| Crystal | Space group | System | Theory | Result |
|---|---|---|---|---|
| Sm2(CN2)3 | C2/m | at 600 K | DFT-r2SCAN | κL,a 3.0 W/m-K; b-axis lattice thermal conductivity 3.6 W/m-K; phonon thermal conductivity parallel to c 6.2 W/m-K |
| Ba2BiScO6 | Fm-3m | at 300 K | DFT-r2SCAN | κL 4.3 W/m-K; isotopically pure lattice thermal conductivity 4.3 W/m-K; κ_lat (grain size 100 nm) 3.7 W/m-K; thermal diffusivity of the lattice 1.8 mm²/s; heat-capacity-weighted mean anharmonic linewidth relative to frequency (%) 2.9 |
| BaAu2Ga | Pmmn | - | DFT-r2SCAN | T_vis of a 10 nm film 34 % |
| LaAu | Pnma | - | DFT-r2SCAN | ηQ(La) 0.14; Vzz(Au) 15.0 ×10²¹ V/m²; ηQ(Au) 0.74 |